Compound & Space group & System & Method & Calculated energy gap [eV] & experiment \\
\hline
CuReO4 & C2/c, no. 15 & - & r2SCAN & 0.55 & - \\
ordered Cs0.75Rb0.25AlCl4 & P-4, no. 81 & - & DD-r2SCANH with spin-orbit coupling & 9.16 & - \\
beta-VTeO4 & P21/c & - & r2SCANh & 2.92 & - \\
TlI & I41/a, no. 88 & - & HSE06 & 2.90 & TlI (Cmcm): band gap 2.79 eV \\
Tl2Cu2HfTe4 & C222, no. 21 & - & HSE06 & 1.21 & - \\
CsSiIO6 & P312, no. 149 & - & HSE06 & 4.80 & - \\
Cs2RbYBr6 & P21/c, no. 14 & - & HSE06 & 5.78 & - \\
HgAs & Cmce, no. 64 & no spin & PBE & 0.42 & - \\
CdZn2Se3 & Cmc21 & - & evGW0 & 2.53 & - \\
As2S3 & P63cm & - & evGW0 & 2.25 & As2S3 (amorphous): optical gap 2.32 eV (300 K, liquid quenched) \\
NaLiS & P4/nmm & - & GW (G0W0 from HSE06) & 5.48 & - \\
TlBi(SeO3)2 & P-3m1, no. 164 & - & HSE06 & 3.05 & - \\